r²SCAN+U run on Sc3MoO7 [C222_1, no. 20] finished: formation energy per atom = -3.3 eV/atom